DFT results

formula  space group  case  theory  volume [Å³/atom]
HfSeH2  R-3m, No. 166  -3% (0001) biaxial strain  rVV10  13
Pb2VO4  I4/mmm  -  rMS-RPBEl  14
ZrOTe  P4/nmm  -  r²SCAN  21
ScAlPAs  R3m, No. 160  -  MS1  25
InGa5BSb7  R3m  -  PET-OMat-S+D3(BJ) (machine-learned potential)  28
Ca4AsSeSCl  I-4m2  +0.5% uniaxial strain along [100]  GGA-PBEsol  24
Y6AsPSe4  C2/m, No. 12  -  GGA-PBEsol  23
Ta3Pd2  I4/mmm, No. 139  +2% (001) biaxial strain  HSE  17